reaction 2 VF₅(s) = V₂F₁₀(g), chain structure, space group Pnma, 8 formula units per primitive cell by rev-vdW-DF2 (remark: this method missed its lab check on differences between like compounds) => ΔZPVE (solid → vapor) -2.3 kJ/mol
ordered Hf₀.₅Zr₀.₅O₂ [Pc, #7], point defect Nᵢ, spin-polarized, total moment 0 μB at charge state +1 and 1 μB at charge state 0 by HSE (remark: one vibration describes it poorly; such values missed their lab check) => Huang-Rhys parameter for charge state +1, from the relaxed geometry of charge state 0 26, effective vibrational energy ħΩ of the charge +1 state along the +1/0 configuration coordinate 65 meV, effective vibrational energy ħΩ of the charge 0 state along the +1/0 configuration coordinate 34 meV
C-type dysprosium(III) oxide, point defect Cr_Dy, Wyckoff 8a site, 6-fold coordinated by O, mean neighbour distance 2.28 Å by r²SCAN with HSE06 band edges (remark: less sure for a partly filled d or f shell; the host's gap may be too narrow; this method missed its lab check) => (2+/+) level relative to the valence band maximum 1.06 eV, (2+/+) level's depth below the conduction band minimum 4.39 eV, (+/0) level relative to the valence band maximum 1.80 eV, (+/0) level's depth below the conduction band minimum 3.65 eV, (0/-) level relative to the valence band maximum 4.61 eV, (0/-) level's depth below the conduction band minimum 0.85 eV
θ-Al2O3 [C2/m], N on O's site next to a vacancy of Al, charge -2, spin 1, on the Al site with 4 O at a mean 1.77 Å and the O site with 3 Al at a mean 1.83 Å, about Cs symmetry, nucleus: Al with 6 O at 1.81 to 2.08 Å, part of the defect, 6.33 Å from the atom with the most spin by HSE => ²⁷Al nuclear quadrupole coupling constant (NQCC) -11.8 MHz, quadrupolar asymmetry parameter ηQ 0.53, net spin within the atom's Voronoi cell 0.000 electrons
amorphous Ga₂O₃ (a-Ga₂O₃), Ga atom (with a share of the trapped electrons; neighbours O at 1.82, 1.92 and 1.95 Å; nearest metal Ga at 2.33 Å; 3.89 Å from the defect) at interstitial H (charge -1; as a hydroxyl; nearest metals Ga at 2.5 Å, Ga at 2.5 Å, Ga at 2.8 Å, Ga at 2.9 Å and Ga at 3.1 Å) by HSE06 ΔSCF on r²SCAN geometries (remark: not checked against measurements; a learned potential made the glass; metals trap two of the electrons; without the cell's charged background, about 0.2 eV higher per unit of positive charge) => Ga 2p binding energy relative to the average for gallium in the defect-free film -0.65 eV
stepped Si(001)-(2×1) with rebonded SB steps, Cl-terminated except at the reaction site, reaction H* + H* → H2(g) (recombinative desorption) at two neighbouring rebonded atoms at a step's foot (Si-H and Ge-H), 4.73 nm² supercell by HSE06-D3(BJ)//r²SCAN+rVV10 (remark: not checked against measurements) => energy of reaction to the separated products 2.05 eV, ΔEr to the adsorbed product state, prior to desorption 1.97 eV, ΔE_des of the gaseous product 0.09 eV
a single V adatom on Rh(110) by transition-state theory on RPBE with PBEsol's prefactor (remark: the same calculation in r2SCAN+rVV10 missed its lab check on barriers; the adatom is metastable, as it's lower once it enters or rearranges the surface; functionals disagree on its spin) => hopping rate per path in the second easiest direction at 25 °C 6.8e-09 s⁻¹, hopping rate per path in the second easiest direction at 100 °C 8.1e-05 s⁻¹, hopping rate per path in the second easiest direction at 250 °C 3.6 s⁻¹, hopping rate per path in the second easiest direction at 400 °C 1300 s⁻¹
bilayer of a-Al₂O₃ on top of a-InGaZnO₄, O atom (bonded to 3 Al at 1.75 to 1.84 Å; 3.0 Å from the defect's centre; 2.8 Å into the amorphous Al2O3 from the interface) at an O vacancy with 2 N in place of 2 O beside it (charge +6; 0.1 Å into the amorphous Al2O3 from the interface) in a stack by PBEsol ΔSCF on HSE06 geometries (remark: atoms' shifts narrowly missed their lab check; one small model of the interface; includes a wider rearrangement of the stack; an unsure alignment; atoms move off their sites) => O 1s binding energy shift relative to the average inside the defect-free amorphous Al₂O₃ 2.60 eV, O 1s initial-state shift with respect to the average binding energy in the interior of the amorphous Al₂O₃ without the defect 2.65 eV, final-state contribution to the O 1s core-level shift relative to the mean line inside defect-free amorphous Al₂O₃ -0.05 eV